compound & symmetry & system & theory & remark & result \\
\hline
hydroxylated α-Al$_2$O$_3$(0001), with 15.3 bridging OH per nm² & - & reaction O-H* + (O)2TaCl3* → (O)3TaCl2* + HCl (later ligand exchange; following O-H* + TaCl5 → O-TaCl4* + HCl and then O-H* + O-TaCl4* → (O)2TaCl3* + HCl; the grafted Ta is bonded to two O and one OH of the surface), 1.37 nm² cell & r2SCAN+rVV10 & - & zero-point correction to the reaction barrier -0.13 eV; ZPE change from reactants to separated products -0.15 eV \\
InP & - & Rh substituting for In, net spin 1 μB at charge +1 and 2 μB at charge 0 & HISS & the spin is unsure; such values missed their lab check & vertical emission energy for radiative capture of an electron by the defect in charge state +1 1.00 eV; vertical optical transition energy for electron ionization at q = 0 1.45 eV; vertical emission energy for recombination of a valence band hole with the defect in charge state 0 0.28 eV; Franck-Condon photoionization energy for hole release from charge +1 0.72 eV \\
hydroxylated monoclinic HfO2(001), with 7.6 bridging OH per nm² & - & Cl atom (in ClHf; bonded to Hf) of the adsorbed product of the step O-H* + (O)2HfCl2* → (O)3HfCl* + HCl (earlier: HfCl4 binds at O-H and loses Cl as HCl, then the grafted group loses Cl as HCl to another O-H), coverage 0.95 per nm² & r2SCAN+rVV10 & the product may have lower forms & interatomic distance between bonded Cl and Hf atoms 2.36 Å; height h above the top non-H atom of the adsorbate-free slab 3.2 Å \\
conversion of surface-bound Al(CH$_3$)$_3$ and MoF$_6$ into surface-bound Al(CH$_3$)$_3$F and MoF$_5$ on Mo(111) & - & - & harmonic transition-state theory on rev-vdW-DF2 & this method missed its lab check on barriers; the path may rise further; only an estimate, as no saddle converged; further bonds break past the saddle & lg(k$_{rev}$/s⁻¹) at 300 °C, site-normalised, unit coverages 1.0 \\
bilayer van der Waals heterostructure of MgCl$_2$ on GaS with parallel AbbA CaB stacking & - & sites lettered from the bottom, anions in capitals, strained to a common lattice & optB86b-vdW & not checked against measurements & energy of the valence band top measured from the vacuum level above -6.266 eV; conduction-band minimum (CBM) measured from the upper-surface vacuum level -3.804 eV \\
beta-Si3N4 & P63/m & K on Si's site, with the pure elements as reservoirs & HSE06 & not checked against measurements & defect formation energy of the -3 charge state for E$_F$ at the valence band edge 16.34 eV \\
A-type La$_2$O$_3$ & - & Zr substituting for La complexed with F substituting for O, charge -1, spin 1/2, on the O site with 6 La at a mean 2.73 Å, about C1 symmetry, nucleus: La with 7 O at 2.30 to 2.92 Å, 3.68 Å from the atom with the most spin & HSE06 & the cell is far too small for this state; the isotropic part lacks core polarization & A$_{iso}$(¹³⁹La) 4.69 MHz; lanthanum-139 axial hyperfine parameter b (with A∥ = a + 2b) 6.91 MHz \\
clean (001) surface of germanium with 2×1 periodicity & - & reaction Si2H6(g) → Si2H5* + H* (dissociative adsorption; Si2H5 goes to the P atom and H to the Ge atom) at the two atoms of one dimer (bare Ge and bare P), 2.56 nm² cell & HSE06-D3(BJ)//r2SCAN+rVV10 & r2SCAN+rVV10 missed its lab check on barriers; its electronic state is in doubt & energy barrier measured from the adsorbed state 0.42 eV; apparent activation energy (TS relative to the separated reactants) -0.29 eV; overall activation energy, largest rise from any state to a later one 0.42 eV \\
amorphous Ga-Zn oxide (Ga:Zn = 1:2) & - & O atom (bonded to 1 Ga and 2 Zn; 1.84 Å from the defect) at interstitial H (charge +1; as a hydroxyl; nearest metals Zn at 2.4 Å, Zn at 2.4 Å, Zn at 2.4 Å, Ga at 2.6 Å and Zn at 2.8 Å) & LAK on r2SCAN geometries & such values missed their lab check; a learned potential made the glass; includes a lasting rearrangement of the glass; the sign means little, as η is near 1 & C_Q (e²qQ/h) of ¹⁷O -2.09 MHz \\
the aqueous cleavage of the Si-O bond of Si(CH2CH2CF3)(OH)2-OSiH3 (a cluster model of a low-k film or a silane's monolayer) by HF with H3O⁺ & - & 3 further explicit waters, etchant at 1 mol/L, its parts already together, associative path & r2SCAN-D4/SMD//B3LYP-D4 & this method missed its lab check & ΔG(TS4) vs. separated reactants (Si–O cleavage, 25 °C) 49.9 kJ/mol; Gibbs free energy of the product complex relative to the separated reactants at 25 °C 17.8 kJ/mol \\
In on Hf's site near the interface of amorphous HfO2 on amorphous In3GaZn2O8 & - & 0.0 Å into the amorphous In3GaZn2O8 from interface 1, at a site bonded to 6 O & TASK & one site in one model; a metastable level in HSE06; the glass itself may hold the carrier; involves a charge at which the stack's own anions bond to each other; the same calculation in HSE06 missed its lab check & Fermi level above the amorphous In$_3$GaZn$_2$O$_8$ VBM at which charge states +1 and 0 have equal formation energy 0.42 eV \\
gaseous BMe2(OH2) & - & name: aquadimethylboron & binary-encounter-Bethe (BEB) theory on G0W0 levels//ωB97X-D3(BJ) & not checked against measurements & total electron-impact ionization cross section at 50 eV 11.6 Å²; total electron-impact ionization cross section at 70 eV 12.1 Å²; total electron-impact ionization cross section at 100 eV 11.6 Å²; total electron-impact ionization cross section at 200 eV 9.06 Å²; total electron-impact ionization cross section at 500 eV 5.27 Å²; total electron-impact ionization cross section at 1000 eV 3.18 Å² \\
amorphous multicomponent oxide with In, Ga and Zn cations in a mole ratio of 4:1:1 & - & In atom (bonded to 6 O; 3.95 Å from the defect) at interstitial H (charge +1; as a hydroxyl; nearest metals Zn at 2.5 Å, In at 2.6 Å, In at 2.6 Å, In at 3.3 Å and Zn at 3.4 Å) & r²SCAN & such values missed their lab check, which had only other elements; a learned potential made the glass; the sign means little, as η is near 1 & indium-115 quadrupolar coupling C_Q -149 MHz; quadrupolar asymmetry 0.94 \\
clean Pt(111) & - & C atom (in C11H10Co2O5; bonded to O and Co, and to Pt of the surface; one of 3 alike) of the adsorbed product of the step CCTBA → CO* + C11H10Co2O5* (CCTBA dissociates at its Co-C bond), coverage 0.94 per nm² & PBEsol ΔSCF on r2SCAN+rVV10 geometries & not checked against measurements; the program warned about the relaxation's electronic state; the product may have lower forms & core-level C 1s binding-energy shift (relative to C bonded to O and Co in gaseous CCTBA, a mean over 6 such atoms, after adding the adsorbate-free surface's work function) -1.54 eV \\
TiSi$_2$ & Cmcm & Cl at an interstitial site, under 1 bar each of HCl and H2, if no compound forms & r²SCAN & not checked against measurements & log10 of the chlorine solubility (atoms per host atom) at 100 °C -99.9; log10 of the chlorine solubility (atoms per host atom) at 400 °C -57.9; log10 of the chlorine solubility (atoms per host atom) at 800 °C -38.4 \\
Y-V co-doped m-HfO$_2$ (P21/c), 3.12 cat% Y and 3.12 cat% V & - & stress-free, one quasi-random Hf30YVO64 cell & HSE06 & not checked against measurements & one third of the trace of the optical dielectric tensor 4.32 \\
an As vacancy near the interface of pseudomorphic In0.5Ga0.5P on GaAs(001) & - & 4.9 Å into the GaAs from interface 1, at a site bonded to 4 Ga & HSE06 & one site in one model & net spin magnetic moment in charge state +1 0.00 μ_B; smallest Ga-Ga interatomic distance across the vacant site (charge state +1) 2.95 Å \\
BAs & F$\bar{4}$3m & in uniaxial strain normal to (111), lateral lattice held & HSE06 on r2SCAN geometries & on a coarse k-mesh that may miss the band edges & E$_g$ at σ$_{max}$(r2SCAN) 1.12 eV \\
the reaction SiH3Cl* → SiH2Cl* + H* on Ru/Si-terminated CsCl-type RuSi(110) precovered with 6.2 CO per nm² & - & 0.97 nm² cell & optB88-vdW//rev-vdW-DF2 & not checked against measurements; it may split as it lands & reaction energy E$_{rxn}$, non-interacting separate adsorbates -0.31 eV \\
Ta$_2$N & P$\bar{3}$m1 & freestanding 1.96-nm-thick (0001)-oriented thin film, 12 atomic layers, both faces Ta-terminated and cut 1.26 Å above the next N layer, 300 K, current along [1-100] & PBEsol on rescaled r2SCAN geometries & not checked against measurements & ballistic conductance per unit width at E − E$_F$ = -0.2 eV 16.2 G₀/nm; ballistic conductance per unit width at E − E$_F$ = -0.1 eV 16.5 G₀/nm; ballistic conductance per unit width at E − E$_F$ = +0.1 eV 14.9 G₀/nm; ballistic conductance per unit width at E − E$_F$ = +0.2 eV 15.0 G₀/nm \\
clean Ir(111) & - & band of the antisymmetric deformation of CH3 bonded to Si (mixed with the antisymmetric deformation of CH3 bonded to N; umbrella of CH3 bonded to N; 5 modes per cell) at the reacting site after the step SiMe3* → SiMe2* + Me* (earlier: SiMe3(NMe2) dissociates at its bond to NMe2), 1.0 nm² cell & rev-vdW-DF2 & such values missed their lab check in r2SCAN+rVV10; the product may have lower forms & harmonic vibrational frequency (intensity-weighted average) 1376 cm^-1 \\
SiO2 on the polar faces of GaN & - & Ga atom (bonded to 4 N at 1.83 to 1.94 Å; 1.8 Å from the defect's centre; 1.6 Å into the GaN from the interface at the N face (000-1) of GaN) at an N dangling bond (backed by three Ga) (charge -1; 1.0 Å into the GaN from the interface at the N face (000-1) of GaN) in a stack & PBEsol ΔSCF on HSE06 geometries & atoms' shifts narrowly missed their lab check; one small model of the interface & Ga 2p binding energy shift referenced to the average in the interior of defect-free GaN -1.07 eV; initial-state part of ΔE$_B$(Ga 2p) w.r.t. the mean E$_B$ of interior sites in GaN with the defect absent -1.13 eV; total Ga 2p BE shift minus its initial-state part (ref. mean line inside defect-free GaN) 0.06 eV \\
single Si vacancy in the near-interface region of Si$_3$N$_4$ on (001)-oriented Si & - & 3.8 Å into the Si from interface 1, at a site bonded to 4 Si & r²SCAN & one site in one model; the defect moves or rebonds away from this site; includes a wider rearrangement of the stack; the carrier is trapped on other atoms nearby; its rebonding leaves an atom further out short of a bond; not converged with the cell's size; the same calculation in HSE06 missed its lab check & 0/-1 CTL with respect to the VBM of Si 0.37 eV \\
ordered In$_{0.25}$Al$_{0.75}$As & P$\bar{4}$3m & C substituting for Al, an ordered alloy & DD-RSH-CAM & a charge may not be stable; this method missed its lab check & lowest stable charge state -2 e \\